First-principles data

crystal  space group  method  result
Li2AgIrCl6  P-3m1, No. 164  HSE06  average volume per atom 29.9 Å3/atom
CuInSiSe4  I-4  AM05  calculated minimum direct band gap 1.104 eV